Calculated properties

adsorbate-free Ru(0001), surface Ru atom (bonded to 9 Ru, and to 2 C and Ni of the adsorbate; 0.1 Å above the adsorbate-free surface's top heavy atom) beside intact adsorbed NiCp2, adsorbed at an areal density of 0.99/nm²
functional: r2SCAN ΔSCF on r2SCAN+rVV10 geometries
remark: its lab check passed, but had no case like this; partly dissociated, with a bond stretched by over 18%
BE(Ru 3d5/2) relative to the Fermi edge with single-line experimental calibration: 279.78 eV
binding energy offset of the ruthenium 3d5/2 photoemission peak from the substrate's own peak: -0.22 eV
Ru 3d5/2 CLS in the initial-state approximation, relative to the substrate peak: -0.19 eV
final-state relaxation term in BE(Ru 3d5/2) − BE(substrate Ru 3d5/2): -0.03 eV